A Zn atom (bonded to 4 O at 1.83 to 2.03 Å) in amorphous Ga-Zn-O with Ga:Zn = 1:5 (defect-free, quenched sample 2) was studied in LAK on r²SCAN geometries (remark: such values missed their lab check; a learned potential made the glass; the sign means little, as η is near 1), where its ⁶⁷Zn C_Q equals -25.8 MHz.
Within LAK on r²SCAN geometries, a Zn atom (bonded to 4 O; 3.99 Å from the defect) at interstitial H (charge +1; as a hydroxyl; nearest metals Ga at 2.3 Å, Zn at 2.5 Å, In at 2.6 Å, In at 2.9 Å and Ga at 2.9 Å) in In-Ga-Zn oxide (amorphous, 1:3:6 metal atomic ratio) (remark: such values missed their lab check; a learned potential made the glass) is found to have a ⁶⁷Zn C_Q of 21.0 MHz.
Within r²SCAN with semicore states, a Zn atom (bonded to 5 O at 2.01 to 2.15 Å) in In-Ga-Zn oxide (amorphous, 2:1:1 metal atomic ratio) (defect-free, quenched sample 1) (remark: such values missed their lab check; a learned potential made the glass) is found to have a ⁶⁷Zn C_Q of -9.2 MHz.
Within HSE06 on r²SCAN geometries, a Zn atom (bonded to 4 O; 3.49 Å from the defect) at an O vacancy (charge 0; the missing O was bonded to 2 In and 2 Ga; nearest metals Ga at 1.5 Å, Ga at 1.9 Å, In at 2.4 Å, In at 2.5 Å and Zn at 3.5 Å) in amorphous In-Ga-Zn oxide (In:Ga:Zn = 4:2:3) (remark: such values missed their lab check; a learned potential made the glass; it may ionize in a larger cell) is found to have a ⁶⁷Zn C_Q of -23.1 MHz.
A Zn atom (bonded to 4 O; to 5 O without the defect; 2.36 Å from the defect) at an O vacancy (charge +2; the missing O was bonded to 1 In and 3 Zn; nearest metals Zn at 2.0 Å, In at 2.3 Å, Zn at 2.4 Å, Zn at 2.5 Å and In at 3.6 Å) in In-Ga-Zn oxide (amorphous, 5:1:6 metal atomic ratio) was studied in r2SCAN (remark: such values missed their lab check; a learned potential made the glass), where its ⁶⁷Zn C_Q equals 26.1 MHz and its asymmetry parameter η of the electric field gradient tensor equals 0.87.
Within LAK on r²SCAN geometries, a Zn atom (bonded to 4 O; 3.57 Å from the defect) at an O vacancy holding two H (charge +2; as one H on metal and a hydroxyl; the missing O was bonded to 2 Ga and 1 Zn; nearest metals Ga at 1.7 Å, Ga at 2.1 Å, Zn at 2.2 Å, Zn at 3.3 Å and Zn at 3.5 Å) in amorphous Ga-Zn oxide (Ga:Zn = 1:1) (remark: such values missed their lab check; a learned potential made the glass) is found to have a ⁶⁷Zn C_Q of -25.5 MHz.
Within r2SCAN, a Zn atom (bonded to 3 O at 1.86 to 1.88 Å) in reduced-density amorphous InGaZnO4 (ρ = 5.24 g cm⁻³) (defect-free, quenched sample 5) (remark: such values missed their lab check; a learned potential made the glass) is found to have a ⁶⁷Zn C_Q of 56.3 MHz and an asymmetry parameter η of the electric field gradient tensor of 0.25.
Within LAK on r²SCAN geometries, a Zn atom (neighbours O at 1.89, 1.92 and 1.94 Å; H at 1.75 Å; nearest metal Ga at 2.92 Å; 1.75 Å from the defect) at an O vacancy holding one H (charge +1; as H on metal; the missing O was bonded to 2 In and 2 Zn; nearest metals Zn at 1.9 Å, In at 2.1 Å, In at 2.5 Å, Zn at 3.0 Å and Ga at 3.4 Å) in amorphous In-Ga-Zn oxide (In:Ga:Zn = 1:1:2) (remark: such values missed their lab check; a learned potential made the glass) is found to have a ⁶⁷Zn C_Q of 19.5 MHz and an asymmetry parameter η of the electric field gradient tensor of 0.50.
A Zn atom (bonded to 4 O; 3.14 Å from the defect) at interstitial H (charge -1; as a hydroxyl; nearest metals In at 2.6 Å, In at 2.6 Å, In at 2.8 Å, Zn at 3.1 Å and In at 3.2 Å) in In-Ga-Zn oxide (amorphous, 2:2:1 metal atomic ratio) was studied in r2SCAN (remark: such values missed their lab check; a learned potential made the glass; metals trap two of the electrons, and in HSE06 such forms are almost never as stable as charge +1; includes a lasting rearrangement of the glass), where its ⁶⁷Zn C_Q equals -29.3 MHz and its asymmetry parameter η of the electric field gradient tensor equals 0.58.
A Zn atom (bonded to 4 O; 2.64 Å from the defect) at interstitial H (charge +1; as a hydroxyl; nearest metals Zn at 2.5 Å, In at 2.6 Å, Zn at 2.6 Å, Zn at 2.6 Å and Zn at 2.6 Å) in amorphous In-Zn-O with In:Zn = 1:3 was studied in LAK on r²SCAN geometries (remark: such values missed their lab check; a learned potential made the glass), where its ⁶⁷Zn C_Q equals -17.7 MHz.
A Zn atom (bonded to 3 O and 1 H; to 4 O without the defect; 1.66 Å from the defect) at an O vacancy holding one H (charge -1; as H on metal; the missing O was bonded to 1 In, 1 Ga and 1 Zn; nearest metals Ga at 1.8 Å, Zn at 2.0 Å, In at 2.5 Å, Zn at 3.0 Å and Zn at 3.3 Å) in In-Ga-Zn oxide (amorphous, 2:1:2 metal atomic ratio) was studied in r2SCAN (remark: such values missed their lab check; a learned potential made the glass; it may ionize in a larger cell; metals trap two of the electrons, and in HSE06 such forms are almost never as stable as charge +1; includes a lasting rearrangement of the glass), where its ⁶⁷Zn C_Q equals -19.2 MHz and its asymmetry parameter η of the electric field gradient tensor equals 0.72.
A Zn atom (bonded to 4 O; 2.64 Å from the defect) at interstitial H (charge +1; as a hydroxyl; nearest metals Zn at 2.3 Å, Zn at 2.4 Å, Zn at 2.4 Å, In at 2.5 Å and Zn at 2.6 Å) in amorphous In-Ga-Zn oxide (In:Ga:Zn = 1:1:4) was studied in LAK on r²SCAN geometries (remark: such values missed their lab check; a learned potential made the glass; includes a lasting rearrangement of the glass), where its ⁶⁷Zn C_Q equals 27.9 MHz.
A Zn atom (bonded to 5 O; 3.53 Å from the defect) at an O vacancy (charge 0; the missing O was bonded to 1 In, 1 Ga and 2 Zn; nearest metals Zn at 1.7 Å, In at 1.7 Å, Ga at 2.0 Å, Zn at 2.4 Å and Zn at 3.5 Å) in In-Ga-Zn oxide (amorphous, 2:1:3 metal atomic ratio) was studied in r2SCAN (remark: such values missed their lab check; a learned potential made the glass; it may ionize in a larger cell; includes a lasting rearrangement of the glass; the sign means little, as η is near 1), where its ⁶⁷Zn C_Q equals -10.8 MHz and its asymmetry parameter η of the electric field gradient tensor equals 0.98.
A Zn atom (bonded to 5 O; 3.56 Å from the defect) at an O vacancy (charge 0; the missing O was bonded to 2 Ga and 2 Zn; nearest metals Ga at 1.5 Å, Ga at 1.7 Å, Zn at 2.5 Å, Zn at 2.6 Å and Ga at 3.3 Å) in amorphous Ga-Zn-O with Ga:Zn = 5:1 was studied in r2SCAN (remark: such values missed their lab check; a learned potential made the glass), where its ⁶⁷Zn C_Q equals 23.3 MHz and its asymmetry parameter η of the electric field gradient tensor equals 0.77.
A Zn atom (bonded to 5 O; 2.63 Å from the defect) at interstitial H (charge -1; as a hydroxyl; nearest metals Zn at 2.4 Å, Zn at 2.5 Å, Zn at 2.5 Å, Zn at 2.5 Å and Zn at 2.6 Å) in amorphous In-Zn-O with In:Zn = 1:5 was studied in r2SCAN (remark: such values missed their lab check; a learned potential made the glass; it may ionize in a larger cell; metals trap two of the electrons, and in HSE06 such forms are almost never as stable as charge +1), where its ⁶⁷Zn C_Q equals 13.8 MHz and its asymmetry parameter η of the electric field gradient tensor equals 0.65.
Within r2SCAN, a Zn atom (bonded to 4 O; to 5 O without the defect; 3.38 Å from the defect) at an O vacancy (charge 0; the missing O was bonded to 2 In and 1 Ga; nearest metals In at 2.2 Å, In at 2.3 Å, Ga at 2.9 Å, In at 3.0 Å and Zn at 3.4 Å) in In-Ga-Zn oxide (amorphous, 2:3:1 metal atomic ratio) (remark: such values missed their lab check; a learned potential made the glass; it may ionize in a larger cell) is found to have a ⁶⁷Zn C_Q of -21.5 MHz and an asymmetry parameter η of the electric field gradient tensor of 0.57.
A Zn atom (bonded to 4 O and 1 H; to 4 O without the defect; 1.71 Å from the defect) at interstitial H (charge -1; as H on metal; nearest metals Ga at 1.5 Å, Zn at 1.7 Å, Ga at 2.9 Å, Ga at 3.3 Å and Ga at 3.4 Å) in In-Ga-Zn oxide (amorphous, 1:4:1 metal atomic ratio) was studied in r2SCAN (remark: such values missed their lab check; a learned potential made the glass; usually not the lowest form at this charge), where its ⁶⁷Zn C_Q equals 7.8 MHz and its asymmetry parameter η of the electric field gradient tensor equals 0.79.
Within LAK on r²SCAN geometries, a Zn atom (bonded to 4 O; 3.40 Å from the defect) at an O vacancy (charge +2; the missing O was bonded to 3 Ga; nearest metals Ga at 1.9 Å, Ga at 1.9 Å, Ga at 2.4 Å, Zn at 2.7 Å and Zn at 3.1 Å) in amorphous In-Ga-Zn oxide (In:Ga:Zn = 1:3:2) (remark: such values missed their lab check; a learned potential made the glass) is found to have a ⁶⁷Zn C_Q of -16.2 MHz.
Within r2SCAN, a Zn atom (bonded to 5 O; 2.77 Å from the defect) at an O vacancy (charge +2; the missing O was bonded to 3 In and 1 Zn; nearest metals Zn at 2.1 Å, In at 2.4 Å, In at 2.6 Å, In at 2.7 Å and Zn at 2.8 Å) in amorphous In-Zn-O with In:Zn = 1:1 (remark: such values missed their lab check; a learned potential made the glass) is found to have a ⁶⁷Zn C_Q of -15.2 MHz and an asymmetry parameter η of the electric field gradient tensor of 0.70.
A Zn atom (bonded to 5 O; 3.06 Å from the defect) at interstitial H (charge -1; as H on metal; nearest metals In at 2.0 Å, In at 2.0 Å, In at 2.5 Å, In at 3.0 Å and Zn at 3.1 Å) in In-Ga-Zn oxide (amorphous, 10:1:1 metal atomic ratio) was studied in LAK on r²SCAN geometries (remark: such values missed their lab check; a learned potential made the glass; usually not the lowest form at this charge), where its ⁶⁷Zn C_Q equals 23.1 MHz.
Within HSE06 on r²SCAN geometries, a Zn atom (bonded to 4 O; 2.35 Å from the defect) at interstitial H (charge +1; as a hydroxyl; nearest metals Zn at 2.3 Å, Zn at 2.4 Å, In at 2.4 Å, Zn at 2.4 Å and In at 2.8 Å) in amorphous In-Zn-O with In:Zn = 1:2 (remark: such values missed their lab check; a learned potential made the glass) is found to have a ⁶⁷Zn C_Q of 23.9 MHz.
A Zn atom (bonded to 5 O at 1.98 to 2.11 Å) in In-Ga-Zn oxide (amorphous, 3:1:1 metal atomic ratio) (defect-free, quenched sample 2) was studied in HSE06 on r²SCAN geometries (remark: such values missed their lab check; a learned potential made the glass), where its ⁶⁷Zn C_Q equals 16.8 MHz.
A Zn atom (bonded to 4 O; to 5 O without the defect; 2.21 Å from the defect) at an O vacancy holding one H (charge +1; as H on metal; the missing O was bonded to 2 In and 1 Zn; nearest metals In at 2.1 Å, In at 2.1 Å, Zn at 2.2 Å, In at 3.2 Å and Zn at 3.2 Å) in In-Ga-Zn oxide (amorphous, 5:1:3 metal atomic ratio) was studied in HSE06 on r²SCAN geometries (remark: such values missed their lab check; a learned potential made the glass), where its ⁶⁷Zn C_Q equals -27.2 MHz.